Computed values

With ωB97X-D3(BJ), we obtain for the reaction of SiCl<sub>4</sub> with SiHCl<sub>3</sub> to form Si<sub>2</sub>Cl<sub>6</sub> and HCl in the gas phase a Si-Si distance (new bond in the first product) of 2.31 Å, a Si-Si Mayer bond order (new bond in the first product) of 0.90, a Hirshfeld partial charge on Si at the reaction center of the first product of 0.24 e, a r_H–Cl (new bond in product 2) of 1.28 Å and a MBO of the newly formed H–Cl bond in product 2 of 0.99.
Calculations on an O atom (bonded to 1 In, 1 Ga and 1 Zn at 1.82 to 2.05 Å) in a-InGaZnO<sub>4</sub> obtained at a quenching rate of 3 K ps⁻¹ (no defects, quench #7) with LAK on r2SCAN geometries (remark: such values missed their lab check; a learned potential made the glass) yield an electric quadrupole coupling constant C_Q of the O-17 nucleus of 4.38 MHz.